Cr1 Mo1 Ru1 (space group Imma, no. 74)
functional: MACE-MPA-0 (machine-learned potential)
ΔE_f: 0.2 eV atom⁻¹

Rb2HgSe (space group Fm-3m)
functional: SevenNet-0 (machine-learned potential)
mean atomic volume: 36 Å³/atom